compound, space group, functional, result
La4In3Ga, No. 123, r²SCAN, L* 83; CIELAB red-green coordinate a* -4; CIE b* 2; metric chroma C*ab 5
Cs2ThPu3O12, No. 12, r²SCAN, convex hull distance ΔE_hull 60 meV atom⁻¹; cohesive energy of the solid 5.69 eV atom⁻¹; mass per unit volume 7.26 g/cm³; spin-orbit-corrected formation energy per atom -2.924 eV atom⁻¹
V5Ga2Si, No. 140, r²SCAN, Vzz(Ga) -3.46 ×10²¹ V/m²; asymmetry parameter of the electric field gradient at Ga 0.02; Ga NQCC (absolute value) 14.3 MHz; highest Ga NQR frequency 7.16 MHz; Vzz(Si) 1.19 ×10²¹ V/m²; asymmetry parameter of the electric field gradient at Si 0.00
LaSc2Zn, No. 123, r²SCAN, closest Sc–Zn contact distance 2.91 Å; closest La–La contact distance 3.44 Å